First-principles data

CoNiSi4 (space group P4/mmm) (+1% biaxial strain in the (001) plane) was studied in GFN1-xTB (tight binding), where its energy relative to the unstrained structure equals 0.911 meV atom⁻¹ and its average in-plane stress (tensile positive) equals 0.734 GPa.
Within PBE, MgZn5O6 (space group P31m, #157) (ε_biax = +1% in the (10-10) plane) is found to have an energy relative to the unstrained structure of 1.319 meV atom⁻¹ and an average in-plane stress (tensile positive) of 1.836 GPa.
GaAs (ε_biax = +1.5% in the (001) plane) was studied in r²SCAN, where its energy relative to the unstrained structure equals 3.816 meV atom⁻¹ and its average in-plane stress (tensile positive) equals 1.737 GPa.
Within Stillinger-Weber (force field), ZnTe (space group P63mc, #186) (+0.5% uniaxial strain parallel to [0001]) is found to have an energy relative to the unstrained structure of 0.133 meV atom⁻¹ and a tension-positive uniaxial stress of 0.306 GPa.
2H-WSe2 (space group P63/mmc, #194) (+3.6% equibiaxial strain in (0001), other strain components zero) was studied in r2SCAN+rVV10, where its energy relative to the unstrained structure equals 37.45 meV atom⁻¹ and its average in-plane stress (tensile positive) equals 7.585 GPa.
Li2NiMn3O8 (space group R-3m, #166) (+1% equibiaxial strain in (0001), other strain components zero) was studied in HSE06 (remark: not the ground state; doubtful: it includes the strain energy of another functional's geometry), where its energy relative to the unstrained structure equals 7.461 meV atom⁻¹.
Within r²SCAN, Zr2N2O (space group P21/m) (+3% biaxial strain in the (001) plane) is found to have an energy relative to the unstrained structure of 29.01 meV atom⁻¹ and an average in-plane stress (tensile positive) of 11.72 GPa.
zinc-blende BP (space group F-43m, #216) (ε_biax = -1.2% in the (110) plane) was studied in LDA, where its energy relative to the unstrained structure equals 5.339 meV atom⁻¹ and its average in-plane stress (tensile positive) equals -5.707 GPa.
Within optB88-vdW, ordered GaTe0.25Se0.25S0.5 (space group P3m1, #156) (+2% uniaxial strain parallel to [1-100]) is found to have an energy relative to the unstrained structure of 2.179 meV atom⁻¹ and a tension-positive uniaxial stress of 1.468 GPa.
Within PBE, Ni9Sn2Sb (space group I4/mmm, #139) (+1.5% uniaxial strain parallel to [100]) is found to have an energy relative to the unstrained structure of 1.120 meV atom⁻¹ and a tension-positive uniaxial stress of 1.753 GPa.
monoclinic BaBiO3 (space group C2/m) (+3% biaxial strain in the (100) plane, other dimensions held) was studied in r2SCAN+D4, where its energy relative to the unstrained structure equals 25.07 meV atom⁻¹ and its average in-plane stress (tensile positive) equals 7.814 GPa.
A sheet of H2ZnO2 (+0.5% biaxial strain in its plane) was studied in r²SCAN, where its energy relative to the unstrained structure equals 0.273 meV atom⁻¹ and its average in-plane stress (tensile positive) equals 0.490 N/m.